Calculated properties

crystal & symmetry & method & volume [Å³ per atom] \\
\hline
Nd$_2$Bi & I4/mmm, no. 139 & r²SCAN+rVV10 & 31.7 \\
YMg3Ag2 & P63/mmc & r2SCAN & 21.5 \\
Na$_5$Ce$_3$S$_8$ & R$\bar{3}$m, no. 166 & r2SCAN & 23.7 \\
Cs5PuO6 & C2/m & r²SCAN+U & 23.5 \\